Calculated properties

According to r2SCAN, Hf<sub>2</sub>CrN<sub>3</sub> (space group C2/m) (atomic ordering with Immm symmetry) has a net magnetic moment of 0.42 μB/atom.
At the vdW-DF-cx level, KNaCr<sub>2</sub>Se<sub>4</sub> (space group C2/m) (ferromagnetic (100) sheets with alternating magnetization) shows a net magnetic moment of 0.00 μB/atom.
At the PBEsol level, half-Heusler IrMnSb (space group F-43m) (+2.25% biaxial strain in the (111) plane) shows a net magnetic moment of 1.02 μB/atom. As measured, unstrained IrMnSb (C1_b half-Heusler, F-43m) has a saturation moment per atom of 1.27 μB.
According to RPBE, FeCoNi<sub>2</sub>B<sub>2</sub> (space group Fmm2) (+2.4% [010] uniaxial strain, lateral dimensions fixed) has a net magnetic moment of 0.57 μB/atom.
At the LDA level, Li<sub>3</sub>Co<sub>2</sub>NiO<sub>6</sub> (space group C2/m) ((001)-plane biaxial strain: +0.8%) shows a net magnetic moment of 0.08 μB/atom.
At the PBE level, Mn2OSe (space group P-6m2) (at 6 GPa) (remark: doubtful) shows a net magnetic moment of 1.61 μB/atom.
According to LDA, full-Heusler CrCo<sub>2</sub>Al has a net magnetic moment of 0.75 μB/atom. Measurements on CrCo2Al (Fm-3m) find a saturation moment per atom of 0.388 μB.
According to revTPSS, CrNbO<sub>4</sub> (space group I-4m2) (+3% biaxial strain in (001), no Poisson relaxation) has a net magnetic moment of 0.50 μB/atom.
At the r2SCAN level, LaRuFe<sub>2</sub>O<sub>6</sub> (space group R3) shows a net magnetic moment of 0.10 μB/atom.
According to PW91, NiCoAl (space group F-43m) ((001)-plane biaxial strain: -2.25%) has a net magnetic moment of 0.37 μB/atom.
According to PBE, VWS2Se2 (space group P-6m2, #187) has a net magnetic moment of 0.15 μB/atom.
According to PBE, Ti<sub>2</sub>Ni<sub>3</sub>C<sub>4</sub> (space group P6<sub>3</sub>/mmc) has a net magnetic moment of 0.00 μB/atom.